Calculated properties

Within HSE06, InBP2 [P3m1] is found to have a DOS within ~0.4 eV of EF of 0.048 states/eV per atom.

A neutral Al vacancy (site 5 of 7) in CoAl3 [P-1] (32-atom cell) was studied in SCAN+rVV10, where its DOS within ~0.4 eV of EF equals 0.361 states/eV per atom.

kotulskite (palladium monotelluride) was studied in HSE06, where its DOS within ~0.4 eV of EF equals 0.400 states/eV per atom.

As substituting for Sb in Hf3Ti7Ga3Sb3 [P-62m] (1 in 6) was studied in r²SCAN, where its DOS within ~0.4 eV of EF equals 0.672 states/eV per atom.